CaCl4Mn (space group No. 10), two-dimensional (2D) nanosheet, 2 ML by BEEF-vdW => electron affinity 4.63 eV
(100)-oriented N4NbZr4 surface (space group No. 87), film 10.6 angstroms in thickness by HSEsol => calculated band gap 0.00 eV
Ga3SiCP2N (space group Pm) by PET-OMat-S (machine-learned potential) => formation energy -0.16 eV/atom
(100)-oriented barium zinc oxysulfide surface (space group No. 29), film 9.4 angstroms in thickness by HSE => surface energy 0.35 J/m2